compound & space group & system & method & remark & result \\
\hline
Hf$_{2}$ZrTiO$_{8}$ & P$\bar{4}$m2 & (001)-plane biaxial strain: +0.8% & DFT (LDA) & doubtful & largest Zr–ligand distance in the first coordination shell 2.145 Å \\
HfZrO$_{4}$ (HZO) & Pc & (001)-plane biaxial strain: +0.8% & DFT (r2SCAN) & - & largest Zr–ligand distance in the first coordination shell 2.270 Å; lattice strain Δd/d$_{0}$ of the (001) planes -0.536 % \\
Zr2Ni2ZnGe & Amm2 & -1% uniaxial strain along [010] & DFT-PBE & - & largest Zr–ligand distance in the first coordination shell 3.339 Å; average transverse strain 0.272 % \\
ZrGe2 & Cmcm & +1.2% uniaxial strain along [100] & DFT-PBEsol & - & largest Zr–ligand distance in the first coordination shell 3.105 Å; average transverse strain -0.345 % \\
ZrHf$_{3}$Si$_{4}$ & Pm & (001)-plane biaxial strain: -1.2% & DFT-PBE & - & largest Zr–ligand distance in the first coordination shell 2.917 Å; lattice strain Δd/d$_{0}$ of the (001) planes 1.024 % \\
Zr$_{3}$MoN$_{4}$ & Cmmm & external pressure of 6 GPa & DFT-PBEsol & - & largest Zr–ligand distance in the first coordination shell 2.228 Å; ΔV/V$_{0}$ -1.996 % \\
Hf$_{2}$ZrSnO$_{8}$ & Cmmm & - & DFT-PBE & - & largest Zr–ligand distance in the first coordination shell 2.119 Å \\
ZrNb$_{2}$N$_{3}$ & Immm & (001)-plane biaxial strain: -1% & DFT (r2SCAN) & - & largest Zr–ligand distance in the first coordination shell 2.202 Å; lattice strain Δd/d$_{0}$ of the (001) planes 1.012 % \\
ZrTaSi4 & F222 & +1% uniaxial strain along [001] & DFT-PBEsol & - & largest Zr–ligand distance in the first coordination shell 3.293 Å; average transverse strain -0.206 % \\
Zr$_{6}$NiTe$_{2}$ & P$\bar{6}$2m & (0001)-plane biaxial strain: +2.4% & DFT-PBEsol & doubtful & largest Zr–ligand distance in the first coordination shell 3.302 Å \\
HfZrTi$_{2}$Mo$_{2}$N$_{6}$ & Pm & (001)-plane biaxial strain: -2% & DFT (r2SCAN) & - & largest Zr–ligand distance in the first coordination shell 2.259 Å; lattice strain Δd/d$_{0}$ of the (001) planes 1.747 % \\
ZrSi$_{2}$O$_{6}$ & C222 & external pressure of 2 GPa & DFT-PBEsol & - & largest Zr–ligand distance in the first coordination shell 1.940 Å; ΔV/V$_{0}$ -1.971 % \\